DFT results

In3Ga3AlSb7 in P1, triclinic, neutral Al_{In} (site 1 of 3), supercell size: 28 atoms; r2SCAN meta-GGA; mean outward shift of the defect site's first shell of neighbours -0.123 Å; largest shift of a host atom 0.138 Å
LiCrBr4 in P2/m, monoclinic, 2D sheet, 1 monolayer; vdW-DF-C09; cleavage energy 0.39 J/m2
Pd6Sn2Si in P-62m, hexagonal; DFT (PBEsol) (remark: without LO-TO splitting); highest zone-center phonon frequency 364 cm-1
RhPdZnGa in P4mm, tetragonal, neutral Pd_{Zn}, supercell size: 32 atoms; HSE06 hybrid DFT; density of states within about 0.4 eV of the Fermi level 0.216 states/eV per atom
Mo3S5Te in Cm, monoclinic, 2D sheet, 1 monolayer; r2SCAN-L (remark: doubtful); ionization energy 5.33 eV
Hf2Zr2TaSe10 in P-3m1, neutral Ta-on-Zr antisite, 45-atom cell, from the pure elements; SG4 (remark: doubtful: it includes the strain energy of another functional's geometry); formation energy 1.89 eV
Ba2PtSi(11-20) in R3m, rhombohedral, 6.5 Å thick layer; DFT (PBEsol); surface energy 0.61 J/m2
La2AuSb4 in P-4m2, tetragonal, neutral Sb_{Au}, supercell size: 28 atoms; r2SCAN meta-GGA; density of states within about 0.4 eV of the Fermi level 0.371 states/eV per atom
Pd3PtSi4 in Pm, monoclinic; DFT-LDA (remark: doubtful: it includes the strain energy of another functional's geometry); formation energy -0.64 eV/atom
TaPd2 in Immm, (100) surface, 4.3 Å film; HSE06 hybrid DFT; density of states within about 0.2 eV of the Fermi level 0.503 states/eV per atom
RbSnCl3 in P21/m, (001) surface, 7.8 Å film; HISS; ionization energy 6.58 eV
BaSrBiSbO6 in R3, Rb substituting for Ba, 1 in 4; HSE06 hybrid DFT (remark: doubtful: it includes the strain energy of another functional's geometry); substitution energy 4.27 eV